half-Heusler ScPtBi was studied in the RPA on a second structure type (on r2SCAN's orbitals), where its relative energy ΔE of the ZrBeSi structure type (RPA) equals 310 meV/atom.

Within the RPA on a second structure type (on r2SCAN's orbitals), La1 Rh1 Te1 in F4̄3m, no. 216 is found to have a relative energy ΔE of the ZrBeSi structure type (RPA) of -6 meV/atom.